With PBE0-D3(BJ)//ωB97X-D3(BJ), we obtain for the gas-phase dissociative ionization e⁻ + Se(vinyl)Cl → Se(vinyl) + Cl⁺ + 2 e⁻ (remark: not checked against measurements) a 0 K thermochemical threshold energy of 15.54 eV.
With r2SCAN, we obtain for an Ru atom occupying an W site in amorphous Ru₄₆W₂₈N₂₆ (mean over sites) (remark: not checked against measurements; a learned potential made the glass; only 2 sites gave a value; sites were chosen for an easy hop of the host's atom) an impurity–vacancy binding energy with a neighboring V_W (positive values mean attraction) of 0.01 eV.
With LAK, we obtain for an O vacancy in an orthorhombic-phase Hf₀.₅Zr₀.₅O₂ stack with TiN(111) top and bottom electrodes and an additional 5.6 O atoms/nm² (4.0 Å from the electrode's outer plane at interface 2, in the orthorhombic Hf0.5Zr0.5O2, at a site bonded to 2 Hf + 2 Zr, 6.3×10¹³ per cm²) (remark: one site in one model; not checked against measurements) a formation energy with the electron reservoir at the electrode Fermi level and O₂ molecules as the atomic reservoir of 6.40 eV, a ΔE_scav for O from this site to an interstitial position in the bulk-like part of the electrode (< 0 favourable) of 7.87 eV, a scavenging energy for moving this site's O into an existing N vacancy in the electrode (negative = favourable) of 1.56 eV and a relocation energy of oxygen from this site to the nearest interface (negative if favorable) of 2.67 eV.
With r²SCAN on r²SCAN+rVV10 geometries, we obtain for a surface Si atom (bonded to 3 Co and 3 Si, and to Cl of the adsorbate; 0.1 Å below the adsorbate-free surface's top heavy atom) beside reacted Cl2 (split into 2 × Cl (on Co and Si)) on CoSi₂(111) without adsorbates, its outer trilayer consisting of one Co plane between two Si planes (coverage 0.91 per nm²) (remark: other products may be lower) a ground-state Bader charge of Si of 0.96 e and a Bader charge of Si with the core hole (hole charge included) of -0.01 e.
With r²SCAN with a full core hole, we obtain for an O atom (neighbours Zn at 1.98 Å (which has 4 O), In at 2.07 Å (4 O), Zn at 2.09 Å (4 O), Zn at 2.13 Å (4 O); 2.54 Å from the defect) at an O vacancy (charge +2; the missing O was bonded to 2 In and 2 Zn; nearest metals In at 2.5 Å, Zn at 2.6 Å, Zn at 2.6 Å, Zn at 2.6 Å and In at 2.7 Å) in amorphous In-Ga-Zn oxide (In:Ga:Zn = 5:1:6) (1 eV broadening, energy scale calibrated to ZnO's measured peak) (remark: not checked against measurements; a learned potential made the glass) an O K-edge absorption cross section at the 1st of 5 peaks of 0.99 Mb, an O K-edge absorption cross section at the 2nd of 5 peaks of 0.90 Mb, a σ_peak (O K-edge XAS, peak 3 of 5) of 0.67 Mb, a cross section at the 4th of 5 maxima in the O K-edge XANES of 0.53 Mb and a cross section at the 5th of 5 maxima in the O K-edge XANES of 0.56 Mb.
With r²SCAN on HSE06 geometries, we obtain for substitutional Ge on the N site (Ge_N) in hexagonal GaN (charge +2, spin 3/2, about C3v symmetry, nucleus: Ga with 3 N at 1.90 Å and 1 Ge at 2.41 Å, 2.41 Å from the atom with the most spin) an e²qQ/h for ⁶⁹Ga of 54.6 MHz and a spin density integrated over the atom's Voronoi cell of 0.102 electrons.
Calculations on the reaction H* + H* → H2(g) (recombinative desorption) at two neighbouring top atoms (Ge-H and Ge-H) on H-passivated Ge(111) (1.25 nm² cell) with HSE06-D3(BJ)//r²SCAN+rVV10 (remark: r2SCAN+rVV10 missed its lab check on barriers) yield a barrier height of 1.86 eV and a reverse reaction barrier relative to the adsorbed product state of 0.19 eV.
Calculations on the gas-phase dissociation FeH2(CO)⁺ (rearranged) → FeH2⁺ (rearranged) + CO with ωB97M-V//ωB97X-D3(BJ) (remark: not checked against measurements; unsure, as CCSD(T) disagrees) yield an energy change on dissociation at 0 K of 1.51 eV.
Calculations on a freestanding HfO₂ membrane with (110) faces and 8 cation layers, derived from the cubic Fm-3m polymorph (with 2 H2O taken up on each face per 36 Å² cell) with r²SCAN+rVV10 (remark: not checked against measurements; the film left that phase as it relaxed, and what it became depends on the search) yield a slab energy in excess of the bulk crystal and free H₂O at 0 K, divided by the total area of both surfaces of -0.264 J m-2 and an E_form from bulk monoclinic P21/c and free molecular H₂O at 0 K of 129.2 meV per cation.
Calculations on HCl/Ta(110), clean surface (coverage 0.81 per nm², reacted: split into Cl (on Ta) and H (on Ta), 1 Cl-H bond opened) with vdW-DF2 (remark: the same calculation in r2SCAN+rVV10 missed its lab check; other products may be lower) yield an energy change on reactive adsorption of the gas-phase molecule (negative if exothermic) of -3.08 eV.
With scalar-relativistic r²SCAN, we obtain for the As–Rb pair (neutral atoms, isolated) (lowest electronic state found, spin-unrestricted) an expectation value of S² at a separation of 0.7 Å of 0.00, an expectation value of S² at a separation of 0.8 Å of 0.00, an expectation value of S² at a separation of 0.9 Å of 0.00, an expectation value of S² at a separation of 1 Å of 0.00, an expectation value of S² at a separation of 1.1 Å of 0.00 and an expectation value of S² at a separation of 1.2 Å of 0.00.
With r2SCAN, we obtain for the Σ73 (830)[001] symmetric tilt grain boundary in fcc Ir (remark: this method missed its lab check) an E_GB of 1.876 J m-2 and an interfacial excess volume per unit area of 0.42 Å.
With r2SCAN, we obtain for the recoil ejection of Si from the surface of clean Si₀.₅Ge₀.₅(100) p(2x2) slab with tilted dimers (kick along the outward normal to the Si atom, which has 2 Si-Ge and 1 Si-Si bonds to the surface and lies 0.90 Å below the highest atom, 1.22 nm² cell at 0 K) a mean length of its Si-Ge bonds to the surface (before the kick) of 2.42 Å and a length of its Si-Si bond to the surface (before the kick) of 2.34 Å.
Calculations on gaseous Ru(O2CH) (name: (formato)ruthenium) with ωB97M-V//ωB97X-D3(BJ) (remark: not checked against measurements) yield an ionisation energy (vertical) of 8.30 eV, an AIE of 7.81 eV and an adiabatic electron affinity E_ea of 0.95 eV.
Calculations on the reaction O-H* + MoOCl4 → O-MoOCl3* + HCl on (101)-oriented α-cristobalite SiO₂ with single ≡Si–OH groups at a surface concentration of 4.9 nm⁻² (1.63 nm² cell) with HSE06-D3(BJ)//r²SCAN+rVV10 (remark: r2SCAN+rVV10 missed its lab check on barriers; a lower path may exist) yield an energy barrier with respect to the adsorbed state of 0.81 eV and a transition-state level, with the zero of energy at the separated reactants of -0.19 eV.
Calculations on tetragonal BaPd₂Sb₂ [P4/nmm, tetragonal] (r2SCAN structure) with r²SCAN + spin-orbit coupling yield a (ρ₀λ)_a, constant mean free path of 14.1 ×10⁻¹⁶ Ω m², a ρλ along the c axis at constant λ of 75.4 ×10⁻¹⁶ Ω m² and a resistivity × mean free path (constant MFP, based on direction-averaged conductivity) of 19.3 ×10⁻¹⁶ Ω m².